DFT results

Q: What does DFT-r2SCAN give for HfTa3Ga2 in P-6m2?
A: The bulk modulus is 175 GPa.

Q: What does DFT-PBEsol give for Ca₃Zn in No. 63?
A: The shear modulus is 9 GPa and the Young's modulus is 23 GPa.

Task: estimate the r2SCAN disordered spins result for Mn₆AlSi in No. 123 (transition: Curie).
Answer: mean-field Curie temperature from disordered spins 1188 K

Q: What does at 0 K, r2SCAN give for defect chalcopyrite ZnGa₂S₄?
A: The largest clamped Pockels coefficient r is 2.87 pm/V, the largest clamped n³r over the permittivity along the field is 4.34 pm/V and the clamped n³r in the best direction is 37.1 pm/V.

Task: estimate the DFT-r2SCAN result for CaZrTi₂O₇ in No. 2.
Answer: electronic permittivity by r2SCAN 5.19

Task: estimate the DFT-r2SCAN result for Ta5Mn3 in P4/mmm.
Answer: volume 15.1 Å³/atom

Q: What does DFT-r2SCAN give for spinel ZnV₂O₄ (remark: the magnetic order is undecided)?
A: The net magnetic moment is 0.00 μB/atom.

Task: estimate the r2SCAN+rVV10 result for Bi₂MgSnO₆ (001) in No. 14.
Answer: surface energy 1.13 J/m2

Q: What does DFT-r2SCAN give for YbPd3 in Pm-3m?
A: The formation energy is -0.72 eV/atom.

Task: estimate the DFT-r2SCAN result for CsZnAuSe₂ (010) in No. 67 (remark: may be polar).
Answer: surface energy 0.68 J/m2

Task: estimate the DFT-r2SCAN result for Ti3AsN in Cmcm.
Answer: bulk modulus 185 GPa

Q: What does Boltzmann equation in r2SCAN+rVV10 give for ZnIn₂SnP₄ in No. 121?
A: The share of the lattice thermal conductivity that is tunnelling between modes at 300 K by the Boltzmann equation in r2SCAN is 0.18 %, the ratio of the best direction's lattice thermal conductivity to the worst's at 300 K by the Boltzmann equation in r2SCAN is 1.00, the lattice thermal conductivity in its worst direction at 300 K by the Boltzmann equation in r2SCAN is 39.71 W/(m K), the mean width of the phonons, as a share of their frequency, at 300 K by the Boltzmann equation in r2SCAN is 0.33 % and the mean lattice thermal conductivity at 300 K by the Boltzmann equation in r2SCAN is 39.72 W/(m K).

Task: estimate the DFT-r2SCAN result for rutile-type RuO₂ (110).
Answer: surface energy 1.25 J/m2

Task: estimate the r2SCAN+rVV10 result for Ni₃TeSe in No. 146.
Answer: formation energy -0.23 eV/atom

Q: What does HSE06+D3 give for As₂Se₂S in No. 12?
A: The calculated least direct gap is 1.18 eV, the density is 5.18 g/cm³ and the energy above competing phases is 27 meV/atom.

Task: estimate the DFT-r2SCAN result for Pd₄Si in No. 65.
Answer: root-mean-square Fermi velocity 6.85 10⁵ m/s, plasma frequency along a 6.08 eV, plasma frequency along b 5.34 eV and plasma frequency along c 4.62 eV

Q: What does Meep, on r2SCAN with the gap of HSE06 give for Tl₂SnO₃ in No. 62?
A: The efficiency of a flat lens's zone at 365 nm is 13.2 %.

Q: What does r2SCAN, for the best-conducting or the mean polarisation give for Rh7Ir2 in P-31m?
A: The energy of the lowest plasmon for the best-conducting or the mean polarisation is 9.21 eV.

Task: estimate the DFT-r2SCAN result for ordered Mg₀.₇₅Zn₀.₂₅S in No. 215.
Answer: static dielectric constant 6.8

Task: estimate the r2SCAN+rVV10 result for CuIn₂Se₄ (121) in No. 82.
Answer: surface energy 0.51 J/m2

Q: What does DFT-HSE06 give for SmScSe₃ in No. 63?
A: The density is 5.96 g/cm³ and the energy above competing phases is 4 meV/atom.

Q: What does DFT-r2SCAN give for ScNi₂Ge (110) in No. 225 (no spin)?
A: The work function is 3.65 eV.

Task: estimate the GW (G₀W₀@r2SCAN) result for zircon-type ZrSiO₄ (start: r²SCAN).
Answer: calculated band gap 7.35 eV
Experiment gives ZrSiO4 (I41/amd) a band gap of 6.5 eV (body-centred tetragonal, approximate experimental value).

Q: What does DFT-r2SCAN give for La2Si3 in Imm2?
A: The phonon-limited resistivity at 300 K along the best direction in r2SCAN, with any correction for spin-orbit coupling is 62.35 μΩ cm.